Q: What does r2SCAN+rVV10 with HSE06 band edges give for monolayer arsenene on Ag(111) (remark: this method failed a lab check: a barrier's change between two contacts, against spectra)?
A: The Schottky barrier height for electrons is 0.496 eV and the Schottky barrier height for holes is 1.61 eV.

Task: estimate the r2SCAN with HSE06 band edges result for an Er5Si3/Si(001) stack (remark: 4f levels left out).
Answer: Schottky barrier height for electrons 0.238 eV and Schottky barrier height for holes 0.881 eV

Q: What does r2SCAN+rVV10 with HSE06 band edges give for Fm-3m NbN(100)/C2/m HgCdO2(010) (remark: this method failed a lab check: a barrier's change between two metals on one substrate)?
A: The Schottky barrier height for electrons is -0.0195 eV and the Schottky barrier height for holes is 1.87 eV.

Task: estimate the r2SCAN+rVV10 with HSE06 band edges result for 1L-HfS2 contacted by Ti(10-10) (remark: the sheet didn't stay whole; this method failed a lab check: a barrier's change between two contacts, against spectra).
Answer: Schottky barrier height for electrons 0.584 eV and Schottky barrier height for holes 1.47 eV